{"compound": "tetragonal Mg14 Ni1 O16 V1", "space_group": "P4/mmm", "method": "r2SCAN+U", "average Bader charge of Mg [e]": 1.74, "average Bader charge of Ni [e]": 1.24, "average Bader charge of V [e]": 1.45, "average Bader charge of O [e]": -1.69}
{"compound": "HP2-silicon disulfide", "method": "DFT (r2SCAN)", "average Bader charge of Si [e]": 2.68, "average Bader charge of S [e]": -1.34}
{"compound": "triclinic Ca1 Mn2 O14 P4", "space_group": "P1", "method": "r2SCAN+U", "average Bader charge of Ca [e]": 1.68, "average Bader charge of Mn [e]": 1.95, "average Bader charge of P [e]": 3.89, "average Bader charge of O [e]": -1.51}
{"compound": "monoclinic Mg2 Ni1 Zn2", "space_group": "C2/c", "method": "DFT (r2SCAN)", "average Bader charge of Mg [e]": 1.55, "average Bader charge of Ni [e]": -1.34, "average Bader charge of Zn [e]": -0.88}
{"compound": "orthorhombic Ni2 Rh1", "space_group": "Immm", "method": "DFT (r2SCAN)", "average Bader charge of Ni [e]": 0.13, "average Bader charge of Rh [e]": -0.25}
{"compound": "AcFePH", "space_group": "P4/nmm", "method": "DFT (r2SCAN)", "average Bader charge of Ac [e]": 1.80, "average Bader charge of Fe [e]": 0.46, "average Bader charge of P [e]": -1.55, "average Bader charge of H [e]": -0.72}
{"compound": "CaLa2CoO6", "space_group": "P-1", "method": "r2SCAN+U", "average Bader charge of Ca [e]": 1.52, "average Bader charge of La [e]": 2.13, "average Bader charge of Co [e]": 1.70, "average Bader charge of O [e]": -1.25}
{"compound": "cubic Fr2 I6 Li1 Lu1", "space_group": "Fm3̄m", "method": "r2SCAN+rVV10", "average Bader charge of Fr [e]": 0.85, "average Bader charge of Li [e]": 0.91, "average Bader charge of Lu [e]": 1.93, "average Bader charge of I [e]": -0.76}
{"compound": "orthorhombic Pt1 Ta2 V1", "space_group": "Ama2", "method": "DFT (r2SCAN)", "average Bader charge of Ta [e]": 0.72, "average Bader charge of V [e]": 0.79, "average Bader charge of Pt [e]": -2.22}
{"compound": "orthorhombic I3 K4 O2 Rb3", "space_group": "Immm", "method": "r2SCAN+rVV10", "average Bader charge of Rb [e]": 0.77, "average Bader charge of K [e]": 0.80, "average Bader charge of O [e]": -1.52, "average Bader charge of I [e]": -0.82}
{"compound": "cubic Mg1 Se4 Zn3", "space_group": "P4̄3m", "method": "DFT (r2SCAN)", "average Bader charge of Mg [e]": 1.64, "average Bader charge of Zn [e]": 0.84, "average Bader charge of Se [e]": -1.04}
{"compound": "ZrVAs", "space_group": "Pnma", "method": "DFT (r2SCAN)", "average Bader charge of Zr [e]": 1.30, "average Bader charge of V [e]": 0.50, "average Bader charge of As [e]": -1.80}
{"compound": "cubic F6 In1 Y1", "space_group": "Fm3̄m", "method": "DFT (r2SCAN)", "average Bader charge of Y [e]": 2.44, "average Bader charge of In [e]": 2.26, "average Bader charge of F [e]": -0.78}
{"compound": "Cu2AuSi", "space_group": "Pmmm", "method": "DFT (r2SCAN)", "average Bader charge of Cu [e]": 0.15, "average Bader charge of Au [e]": -0.55, "average Bader charge of Si [e]": 0.25}
{"compound": "Ta2NbMo", "space_group": "Fm-3m", "method": "DFT (r2SCAN)", "average Bader charge of Ta [e]": 0.25, "average Bader charge of Nb [e]": 0.18, "average Bader charge of Mo [e]": -0.69}
{"compound": "Ba2MnScS5", "space_group": "Cmc21", "method": "r2SCAN+rVV10", "average Bader charge of Ba [e]": 1.48, "average Bader charge of Mn [e]": 1.22, "average Bader charge of Sc [e]": 1.86, "average Bader charge of S [e]": -1.21}
{"compound": "monoclinic Ge3 La10 Se7", "space_group": "C2/m", "method": "r2SCAN+rVV10", "average Bader charge of La [e]": 1.58, "average Bader charge of Ge [e]": -1.89, "average Bader charge of Se [e]": -1.45}
{"compound": "tetragonal Ni1 Pd1 Ta1 Ti1", "space_group": "P4mm", "method": "DFT (r2SCAN)", "average Bader charge of Ti [e]": 1.26, "average Bader charge of Ta [e]": 0.32, "average Bader charge of Ni [e]": -0.62, "average Bader charge of Pd [e]": -0.96}
{"compound": "monoclinic Se16 Ti45", "space_group": "C2/m", "method": "DFT (r2SCAN)", "average Bader charge of Ti [e]": 0.59, "average Bader charge of Se [e]": -1.65}
{"compound": "Sc2CrAlC", "space_group": "P4/mmm", "method": "DFT (r2SCAN)", "average Bader charge of Sc [e]": 1.54, "average Bader charge of Cr [e]": 0.41, "average Bader charge of Al [e]": -1.37, "average Bader charge of C [e]": -2.12}
{"compound": "tetragonal Ga2 Mg1 Ni1 Pd4", "space_group": "P4/mmm", "method": "DFT (r2SCAN)", "average Bader charge of Mg [e]": 1.61, "average Bader charge of Ni [e]": 0.12, "average Bader charge of Pd [e]": -0.65, "average Bader charge of Ga [e]": 0.44}
{"compound": "orthorhombic Ba2 Nb2 O7", "space_group": "Cmc2₁", "method": "DFT (r2SCAN)", "average Bader charge of Ba [e]": 1.62, "average Bader charge of Nb [e]": 2.79, "average Bader charge of O [e]": -1.26}
{"compound": "monoclinic Al1 Cl4", "space_group": "C2/m", "method": "r2SCAN+rVV10", "average Bader charge of Al [e]": 2.48, "average Bader charge of Cl [e]": -0.62}
{"compound": "Na6I5Br", "space_group": "C2/m", "method": "r2SCAN+rVV10", "average Bader charge of Na [e]": 0.87, "average Bader charge of I [e]": -0.86, "average Bader charge of Br [e]": -0.90}